Computed values

When the Y-F pair (YHf–FO) in polar orthorhombic HfO2 [Pca21] (charge -1, spin 1/2, on the O site with 3 Hf at a mean 2.10 Å, about C1 symmetry, nucleus: Y with 7 O at 2.14 to 2.91 Å and 1 F at 2.36 Å, part of the defect, 3.88 Å from the atom with the most spin) is calculated with HSE06 (remark: hardly checked against measurements for such a metal; this charge is never the stable one; the electron may be partly the host's own; the isotropic part lacks core polarization), the isotropic part of the ⁸⁹Y hyperfine tensor is -0.27 MHz and the axial component b of the ⁸⁹Y hyperfine tensor (where A∥ = a + 2b) is -0.10 MHz.
When the vacancy-Ca pair (VO–CaY) in bixbyite Y2O3 (charge 0, spin 1/2, on the Y site with 6 O at a mean 2.28 Å, about C1 symmetry, nucleus: Y with 5 O at 2.17 to 2.31 Å, 3.71 Å from the atom with the most spin) is calculated with DD-PBE0 on HSE06 geometries (remark: the isotropic part lacks core polarization), the isotropic part of the ⁸⁹Y hyperfine tensor is -27.2 MHz and the axial component b of the ⁸⁹Y hyperfine tensor (where A∥ = a + 2b) is -4.17 MHz.